{"compound": "α-cristobalite SiO2(101) surface with 4.9 single silanol groups per nm²", "system": "band of the rock of CH3 bonded to N (mixed with the antisymmetric deformation of CH3 bonded to N; Si-N stretch of N bonded to two C and Si; the highest in wavenumber of 4 such; one mode per cell) at the reacting site after the step O-H* + SiMe2(NMe2)2 → O-SiMe(NMe2)2* + CH4, 1.6 nm² surface cell", "method": "PBEsol", "remark": "not checked against measurements; the product may have lower forms; rough, from few k-points", "infrared intensity (per cell, summed over both in-plane directions) [km/mol]": 81}